Calculated properties

When a neutral Ca atom on Ga's site in H-terminated GaN(000$\bar{1}$) (3/4 ML H, 1.05 nm² supercell) is calculated with HSE06-D3(BJ)//r2SCAN+rVV10 (remark: r2SCAN+rVV10 missed its lab check; may include the trapping of the dopant's carrier; the polar slab has an unscreened field), the segregation energy from the sixth atomic layer to the second atomic layer, negative if favourable is -1.24 eV.
When a neutral Cd atom on Ga's site in bare (111)B face of GaAs reconstructed with 2×2 periodicity (1.66 nm² supercell) is calculated with r2SCAN+rVV10 (remark: this method missed its lab check), the segregation energy from the sixth atomic layer to the second atomic layer, negative if favourable is -0.15 eV and the segregation energy to the 4th atomic layer from the 6th (negative = energetically favored) is -0.09 eV.